DFT results

Q: What does LDA give for cubic Si (Ia-3, cubic) ((001) plane strained biaxially by +3%, remaining dimensions unchanged)?
A: The total energy per atom referenced to zero strain is 20.67 meV per atom and the avg. in-plane stress (+ = tension) is 6.087 GPa.

Q: What does PET-MAD-S 1.6+D3(BJ) (machine-learned potential) give for rhombohedral Sb2SSeTe (R3m, rhombohedral) ((0001) plane strained biaxially by +1.5%, remaining dimensions unchanged)?
A: The total energy per atom referenced to zero strain is 3.824 meV per atom and the avg. in-plane stress (+ = tension) is 1.429 GPa.